{"compound": "LaTiN₂", "space_group": "R-3m", "method": "PET-MAD-S 1.6 (machine-learned potential)", "formation enthalpy [eV per atom]": -1.6}